Ba1 Bi2 O6 (Fddd)
functional: r²SCAN
theoretical electronic band gap: 1.6 eV
measured: Ba1 Bi2 O6 (P-31m): optical gap = 2.6 eV (diffuse reflectance)

Fe2Ta2O7 (C2/m)
functional: HSE06
theoretical electronic band gap: 3.0 eV

As1 Be1 Na1 O4 (I-4)
functional: HSE06
theoretical electronic band gap: 6.5 eV

F12 Mg3 Mn1 Rb4 (Im-3m)
functional: HSE06
theoretical electronic band gap: 6.4 eV

I3 La3 P1 (I4132)
functional: HSE06
theoretical electronic band gap: 0.0 eV

LiC5H3O2N4·2H2O (P1)
functional: GW (G₀W₀@r²SCAN)
theoretical electronic band gap: 5.8 eV

Ba1 La1 Mg1 O6 Ru1 (I-4)
functional: HSE06
theoretical electronic band gap: 2.5 eV

Cs3KCd2Br8 (P-3m1)
functional: HSE06
theoretical electronic band gap: 4.7 eV